Calculated properties

AlInS4Sc8Se2 in C2/m, #12; r²SCAN; average distance from In to its 6 nearest neighbors: 2.810 angstrom; average distance from Al to its 6 nearest neighbors: 2.762 angstrom